DFT results

transition-state theory on HSE06-D3(BJ)//r2SCAN+rVV10 predicts that Mo(CO)6 adsorbed on Si(110) slab with one H adsorbed on each Si atom of the top layer (cell footprint 1.25 nm², gas pressure set to 10 Pa) (remark: not checked against measurements) has a log10 of the equilibrium fractional coverage by the intact molecule, ignoring reactions (250 °C) of -9.3.